DFT results

At the DFT-r2SCAN level, SiGe:O (F-43m, N_O = 7.3×10²⁰ cm⁻³, 3.12% of Si sites) (ordered alloy host, periodically repeated neutral impurities of 3m point symmetry, r2SCAN lattice of the dopant-free host, spin-orbit coupling not included) (remark: not checked against measurements) shows a theoretical E_g (undoped host) of 0.774 eV.
According to DFT-r2SCAN, GaP (F-43m) with Si on 3.12% of the Ga sites (7.7×10²⁰ cm⁻³) (periodic array of neutral dopants, at the undoped r2SCAN lattice, no spin-orbit coupling) (remark: not checked against measurements) has a theoretical E_g (undoped host) of 1.850 eV.